Computed values

compound & symmetry & case & theory & remark & energy of the lowest plasmon for the best-conducting or the mean polarisation [eV] \\
\hline
rock-salt SnSb & Fm-3m & - & r²SCAN, for the best-conducting or the mean polarisation & above a zero of ε1 at 0.93 eV that is too damped to count & 4.99 \\
Li13Cu4Cl9 & Cmmm & wavelength: 729, thickness: 10 & r²SCAN, for the best-conducting or the mean polarisation & - & 2.27 \\
LaOs2Si2 & I4/mmm & wavelength: 633, thickness: 10 & r²SCAN, for the best-conducting or the mean polarisation & - & 16.52 \\
FeSi-type PdAl & - & - & r²SCAN, for the best-conducting or the mean polarisation & above a zero of ε1 at 0.62 eV that is too damped to count & 18.89 \\
SrCu & Cmcm & wavelength: 555, thickness: 10 & PBEsol, for the best-conducting or the mean polarisation & - & 6.51 \\
BaCu2As2 & I4/mmm & - & r²SCAN, for the best-conducting or the mean polarisation & - & 1.62 \\
ZrBi & Pm-3m & - & r²SCAN+rVV10, for the best-conducting or the mean polarisation & - & 17.01 \\
Pt3ZnAl5 & I-4m2 & - & r²SCAN+rVV10, for the best-conducting or the mean polarisation & - & 17.20 \\
ZnAl2Te & P4/mmm & - & r²SCAN+rVV10, for the best-conducting or the mean polarisation & - & 15.61 \\
Na11Ni4Ga2Al & P-4m2 & wavelength: 555, thickness: 10 & r²SCAN+rVV10, for the best-conducting or the mean polarisation & - & 8.32 \\
LuRu2Si2 & I4/mmm & - & r²SCAN, for the best-conducting or the mean polarisation & above a zero of ε1 at 2.56 eV that is too damped to count & 18.46 \\
YGa2 & P6/mmm & - & r²SCAN, for the best-conducting or the mean polarisation & - & 14.08 \\